Calculated properties

interstitial H near the interface of ZrO2/SiO2 on Si(001), 1.0 Å into the amorphous ZrO2 from interface 3, the second interface of SiO2 with ZrO2, bonded to 1 O at charge +1, bonded to 2 Zr at charge -1 by HISS (remark: one site in one model; not converged with the cell's size; its depth differs with its charge; the same calculation in HSE06 missed its lab check) -> ε(+1/-1) − E_VBM, Si 0.65 eV
GaP (F-43m), interstitial He at the coherent twin boundary on (111), a rotation twin, charge 0 by HSE06 on r2SCAN geometries (VASP) (remark: not checked against measurements) -> segregation energy at the lowest-energy site in the fault (negative = bound) -0.214 eV
(101) surface of α-cristobalite SiO2 with 4.9 Q³ silanols/nm², band of the antisymmetric C-H stretch of CH3 bonded to Si (6 modes per cell) at the reacting site before the step O-SiMe3* + AlCl3 → O-AlCl2* + SiMe3Cl (earlier: SiMe3(NMe2) binds at O-H and loses NMe2 as HNMe2), 1.6 nm² cell by rev-vdW-DF2 -> ⟨d⟩ of the stretching bonds 1.103 Å
gaseous S(OtBu)2, name: bis(tert-butoxo)sulfur by binary-encounter-Bethe (BEB) theory on G0W0 levels//ωB97X-D3(BJ) (remark: not checked against measurements) -> Maxwellian-averaged ionization rate coefficient at an electron temperature of 2 eV 7.1e-16 m³/s, Maxwellian-averaged ionization rate coefficient at an electron temperature of 3 eV 5.6e-15 m³/s, Maxwellian-averaged ionization rate coefficient at an electron temperature of 5 eV 3.7e-14 m³/s, Maxwellian-averaged ionization rate coefficient at an electron temperature of 10 eV 2e-13 m³/s
aqueous SiF3-OSiH3 + OH⁻ reaction (Si–O cleavage, SiO2 cluster model), no further explicit waters, etchant at 1 mol/L, associative path by PBE0-D3(BJ)/SMD//B3LYP-D4 (remark: this method missed its lab check; with so few waters the barrier may be far off) -> Gibbs free energy barrier at 25 °C (largest rise from the reactants or any preceding minimum) 87.6 kJ/mol, log₁₀(k_TST/s⁻¹) per bond (25 °C, [etchant] = 1 M) -2.6
ZrO2 on Al2O3 (both amorphous), O vacancy (charge 0; 0.5 Å into the amorphous Al2O3 from the interface; nearest its centre are Al at 1.6 Å, Zr at 1.8 Å and O at 2.2 Å) in a stack by PBEsol on HSE06 geometries (remark: atoms' shifts narrowly missed their lab check; one small model of the interface) -> initial-state O 1s binding energy shift due to the defect, for a single atom 2.8 Å from the defect centre 0.04 eV, initial-state O 1s binding energy shift due to the defect, for a single atom 3.0 Å from the defect centre -0.17 eV, initial-state O 1s binding energy shift due to the defect, for a single atom 3.1 Å from the defect centre 0.06 eV, defect-induced chemical shift of the oxygen 1s binding energy (initial state, one atom, lower-valued of 2 environments at 3.2 Å from the defect centre) -0.03 eV, initial-state O 1s core-level shift (CLS) in binding energy due to the defect for a single atom at 3.2 Å from its centre (higher in value of 2 inequivalent sites there) 0.14 eV, initial-state O 1s binding energy shift due to the defect, for a single atom 3.3 Å from the defect centre -0.24 eV
Ag (metallic silver) (Fm-3m), Ir solute by r2SCAN (remark: this method missed its lab check on differences between solutes) -> Q_vac (equilibrium, from the most stable site) 2.29 eV
amorphous indium-gallium oxide (1:2 In:Ga), O atom (bonded to 2 In and 2 Ga; 2.44 Å from the defect) at an O vacancy (charge 0; the missing O was bonded to 1 In and 2 Ga; nearest metals Ga at 1.5 Å, In at 1.5 Å, Ga at 2.5 Å, Ga at 3.3 Å and In at 3.4 Å) by r2SCAN (remark: not checked against measurements; a learned potential made the glass; with the core hole its sign may differ) -> initial-state O 1s core-level binding energy shift relative to the O average in the defect-free film 0.67 eV, O 1s binding energy shift in the initial-state approximation, relative to the same atom without the defect 0.28 eV
clean Ru(0001), surface Ru atom (bonded to 9 Ru, and to O of the adsorbate; level with the adsorbate-free surface's top heavy atom) beside intact adsorbed BuPO3H2, coverage 0.63 per nm² by RPBE ΔSCF on r2SCAN+rVV10 geometries (remark: its lab check passed, but had no case like this) -> Ru 3d5/2 core-level binding energy relative to EF (calibrated against one experimental peak) 279.86 eV, XPS chemical shift of Ru 3d5/2 from the substrate component -0.14 eV
4H-SiC (P63mc), As on Si's site next to F on C's site, 4H polytype, charge +1, spin 1/2, on the hexagonal site of Si and the quasi-cubic site of C, about C1 symmetry, nucleus: F with 2 Si at 1.77 Å, part of the defect, 2.59 Å from the atom with the most spin by PBEsol on HSE06 geometries -> Voronoi spin population of the atom 0.059 electrons
wurtzite ZnS doped with 41.7% Cd on the cation sites, stress-free, one quasi-random Zn28Cd20S48 cell, uniform polarization reversal through the layered hexagonal structure by r2SCAN (remark: the same calculation in r2SCAN+rVV10 missed its lab check; real films switch at far lower fields) -> intrinsic coercive field for forward switching, from the steepest slope of the energy path 31.0 MV/cm, homogeneous-switching coercive field from the path's steepest slope, backward 32.1 MV/cm
rutile TiO2 (P42/mnm), Cr on Ti's site, charge 0, spin 1, about C2 symmetry, nucleus: Ti with 6 O at 1.90 to 2.01 Å, 2.93 Å from the atom with the most spin, mean of 2 alike by r2SCAN on HSE06 geometries (remark: not checked against measurements) -> quadrupole coupling constant eQV_zz/h for titanium-47 -19.7 MHz
wurtzite aluminium nitride (P63mc), Li_Al-O_N pair, charge +1, spin 1, about Cs symmetry, nucleus: Al with 4 N at 1.87 to 1.89 Å, 1.89 Å from the atom with the most spin, mean of 2 alike, the higher in isotropic coupling's size of 2 such by r2SCAN on HSE06 geometries -> ²⁷Al quadrupolar coupling constant 3.27 MHz, Voronoi spin population of the atom -0.005 electrons
an O vacancy with added F near the interface of SiO2 on GaN(1-100), 0.7 Å into the amorphous SiO2 from interface 1 by HSE06 (remark: one site in one model) -> spin-only total magnetic moment of the supercell, charge state 0 1 μ_B, d_min of the F atom (bond to Si, q = 0) 1.647 Å, intrinsic atomic orbital (IAO) partial charge of F in charge state 0 -0.45 e, Hirshfeld spin population of the most spin-polarized atom, Ga, charge state 0 0.28 μ_B
La2Si2O7 (amorphous), one Ne atom, at one cell's bottleneck, in a ring of 3 La, 2 Si and 5 O atoms, centred 1.39 Å from the nearest atom of the undisturbed glass, closest contact Ne to O 2.40 Å, at the transition state by r2SCAN+rVV10 (remark: a learned potential made the glass; bonds of the glass change; the energy may include a settling of the glass; the top is approximate, as no saddle converged) -> net charge on the Ne atom by Bader partitioning -0.04 e, displacement of the most displaced atom of the amorphous host 1.33 Å, distortion energy of the glass matrix 1.13 eV
reaction Ni(CH2CHCH2)(Cp)* → Ni(Cp)* + CH2CHCH2* on Ni/Si-terminated NiSi(111) precovered with 7.8 Ni per nm², 1.16 nm² cell by harmonic transition-state theory on RPBE//rev-vdW-DF2 (remark: an adsorbed state may be short-lived; the barrier may be far too high, as the top wasn't joined to the reactant; a lower path, on which other bonds change too, may exist; no saddle, as the path falls straight to the products; may be too fast, as any rise to the separated fragments isn't counted) -> log10(kf/s⁻¹) at 200 °C 12.4, log10(kf/s⁻¹) at 300 °C 12.5, log10(kf/s⁻¹) at 400 °C 12.6